First-principles data

ferroelectric orthorhombic HfO2, hafnium vacancy, charge -1, spin 1/2, about C1 symmetry, nucleus: Hf with 7 O at 2.02 to 2.40 Å, 2.4 Å from the atom with the most spin | r2SCAN on HSE06 geometries (remark: the state is in doubt; the electron may be partly the host's own; the isotropic part lacks core polarization) | isotropic ¹⁷⁷Hf hyperfine coupling a -5.54 MHz | axial ¹⁷⁷Hf hyperfine coupling b (A∥ = a + 2b) 1.19 MHz
HfZrO4 [Pc], nitrogen in an interstitial position, polar orthorhombic phase, Hf and Zr in alternate (001) planes, charge -2, spin 1/2, about C1 symmetry, nucleus: Hf with 7 O at 2.06 to 2.35 Å and 1 N at 2.46 Å, 2.46 Å from the atom with the most spin | PBEsol on HSE06 geometries (remark: this charge is never the stable one; the isotropic part lacks core polarization) | isotropic ¹⁷⁷Hf hyperfine coupling a 30.2 MHz | axial ¹⁷⁷Hf hyperfine coupling b (A∥ = a + 2b) 4.64 MHz